{"compound": "slab model of the tetragonal ZrO₂ (101) surface (P42/nmc, free-standing, 6 cation layers)", "system": "hkl referred to a 3.6×3.6×5.2 Å cell, p(1×2) surface cell, clean surfaces, 2 Al substituting Zr and 1 O vacancy per 91 Å², dopants in cation layer 2", "method": "PBEsol on r2SCAN+rVV10 geometries", "remark": "the same calculation in r2SCAN+rVV10 missed its lab check; includes a move of the O vacancy to the surface", "ΔE_seg vs. mid-slab site (< 0 if segregation is favored) [eV per Al]": -0.459}